{"formula": "Ti4C3Ge MAX phase", "xc": "hybrid DFT (HSE06)", "bulk modulus [GPa]": 211}
{"formula": "Y2ScHf3Ir6", "sg": "Immm, #71", "xc": "DFT (r2SCAN)", "bulk modulus [GPa]": 179}
{"formula": "MnBeTe2", "sg": "Cm, #8", "xc": "DFT (PBEsol)", "remark": "not the ground state", "bulk modulus [GPa]": 50}
{"formula": "Ba2As5P", "sg": "Cm", "xc": "PET-OMat-S (machine-learned potential)", "bulk modulus [GPa]": 35}
{"formula": "Ag4TeSe5", "sg": "I4/m", "xc": "DFT (PBEsol)", "bulk modulus [GPa]": 80}
{"formula": "Ti4Pd4Zn", "sg": "I4/mmm, #139", "xc": "DFT (PBEsol)", "bulk modulus [GPa]": 165}
{"formula": "SrRuGa", "sg": "P4/nmm", "xc": "DFT (PBEsol)", "bulk modulus [GPa]": 44}
{"formula": "Pd10CdNi", "sg": "C2/m", "xc": "DFT (r2SCAN)", "bulk modulus [GPa]": 171}